DFT results

| Formula | Space group | Method | Result |
|---|---|---|---|
| NiPdTeO6 | P42nm, #102 | r²SCAN+U | ΔEf -1.01 eV/atom |
| CdTcCl6 | P-31m | r²SCAN+rVV10 shifted to the HSE06 gap | ordinary refractive index at 589 nm 2.02; n (E ∥ c, λ = 589 nm) 2.14 |